First-principles data

1. Ba2Mn2F11 (P32, No. 145): r2SCAN+U K/μ 2.06, longitudinal wave speed c_L 3.86 km/s, transverse sound velocity 2.09 km/s, average sound velocity 2.34 km/s, Debye temperature θ_D 284 K, amorphous limit of the lattice thermal conductivity 0.75 W m⁻¹ K⁻¹